{"compound": "In2WO6", "space_group": "P42/mnm", "system": "-1% biaxial strain in the (001) plane", "method": "PET-MAD-S 1.6 (machine-learned potential)", "lowest optical phonon at the zone centre (negative if imaginary) [cm⁻¹]": 69.76}
{"compound": "tetragonal SrAgOF", "space_group": "P4/nmm", "system": "P = 8 GPa", "method": "DFT-PBE", "lowest optical phonon at the zone centre (negative if imaginary) [cm⁻¹]": -130.9}
{"compound": "tetragonal tungsten digermanide (WGe2)", "space_group": "I4/mmm", "method": "DFT-PBE", "lowest optical phonon at the zone centre (negative if imaginary) [cm⁻¹]": 163.2}
{"compound": "rhombohedral potassium niobium oxide", "space_group": "R3m", "method": "SevenNet-0 (machine-learned potential)", "lowest optical phonon at the zone centre (negative if imaginary) [cm⁻¹]": 157.0}
{"compound": "orthorhombic B4N3P", "space_group": "Pmm2", "method": "PET-MAD-S 1.6 (machine-learned potential)", "lowest optical phonon at the zone centre (negative if imaginary) [cm⁻¹]": 356.5}
{"compound": "IrNiGe", "space_group": "P63/mmc", "method": "PET-OMat-S (machine-learned potential)", "lowest optical phonon at the zone centre (negative if imaginary) [cm⁻¹]": 30.20}
{"compound": "4H-zinc sulphide", "system": "-2.25% biaxial strain parallel to (0001)", "method": "PBE+D3(BJ)", "lowest optical phonon at the zone centre (negative if imaginary) [cm⁻¹]": 59.88}
{"compound": "monoclinic CuBiBr2I2", "space_group": "P2/m", "method": "PBE+D3(BJ)", "lowest optical phonon at the zone centre (negative if imaginary) [cm⁻¹]": -26.51}
{"compound": "orthorhombic Ag2NiSn", "space_group": "Pmm2", "method": "SevenNet-l3i5 (machine-learned potential)", "lowest optical phonon at the zone centre (negative if imaginary) [cm⁻¹]": 55.81}
{"compound": "HfSnS4", "space_group": "P2/m", "method": "r2SCAN+rVV10", "lowest optical phonon at the zone centre (negative if imaginary) [cm⁻¹]": 47.40}
{"compound": "trigonal KAgBr2", "space_group": "P-3m1", "system": "+0.75% biaxial strain parallel to (0001)", "method": "DFT-PBEsol", "lowest optical phonon at the zone centre (negative if imaginary) [cm⁻¹]": 61.02, "mean electronic relative permittivity": 3.841, "long-wavelength refractive index (mean over directions)": 1.960, "birefringence (extraordinary less ordinary index)": -0.106}
{"compound": "Al2SeS", "system": "sheet, +3% biaxial strain in its plane", "method": "revPBE", "lowest optical phonon at the zone centre (negative if imaginary) [cm⁻¹]": 73.97}
{"compound": "hexagonal ordered Ge0.25Si0.75", "space_group": "P-6m2", "system": "+1.5% biaxial strain parallel to (11-20)", "method": "GFN1-xTB (tight binding)", "lowest optical phonon at the zone centre (negative if imaginary) [cm⁻¹]": 62.29}
{"compound": "cubic Ca3PF3", "space_group": "Pm-3m", "method": "SevenNet-0 (machine-learned potential)", "lowest optical phonon at the zone centre (negative if imaginary) [cm⁻¹]": -96.59}
{"compound": "Al3PAsSb", "space_group": "P3m1", "method": "DFT (LDA)", "lowest optical phonon at the zone centre (negative if imaginary) [cm⁻¹]": 53.32}
{"compound": "tetragonal ordered Ge0.9Si0.1", "space_group": "I-4m2", "method": "DFT-PBEsol", "lowest optical phonon at the zone centre (negative if imaginary) [cm⁻¹]": 59.02}